Simulation summary

Crystal & Space group & System & Theory & Remark & Apparent carrier density from the size of the mean Hall coefficient at 295 K [×10²² cm⁻³] & Hall mobility at 295 K per nm of mean free path [cm²/(V s)] \\
\hline
CaIrIn4 & Pmma, No. 51 & relaxed using the r2SCAN functional, b the shortest axis and a the longest & LAK + Boltzmann transport with a constant mean free path & the same calculation in r2SCAN missed its lab check & 0.948 & 2.20 \\